When a (110)-oriented slab of Ta2S3 (~11 Å thick, outermost Ta replaced by Nb) is calculated with r2SCAN meta-GGA, the ionization potential is 3.31 eV.